1. Cl substituting for Si at the coincidence interface of Si-terminated NiSi2(111) with N-terminated TiN(111), substituting for Si 1.3 Å from the interface plane, one solute atom per 0.88 nm², matched at 7:12 surface cells, rotated by 10.9°, TiN strained by -2.8% and -2.8%: r2SCAN (remark: not checked against measurements; an idealized interface, with no sites tried inside the TiN; the solute relaxes over 1 Å off that site) bulk-to-segregation-site energy difference for the solute, substitutional in bulk NiSi₂ as reference (negative = exothermic segregation) -1.46 eV
2. Sb substituting for Si at the coincidence interface of Si-terminated NiSi2(111) with O-terminated α-quartz SiO2(0001), substituting for Si 2.0 Å from the interface plane, one solute atom per 0.88 nm², matched at 7:4 surface cells, rotated by 19.1°, SiO2 strained by 2.4% and 2.4%: r2SCAN (remark: not checked against measurements; an idealized interface, with no sites tried inside the SiO2; the partner has distorted) bulk-to-segregation-site energy difference for the solute, substitutional in bulk NiSi₂ as reference (negative = exothermic segregation) -1.94 eV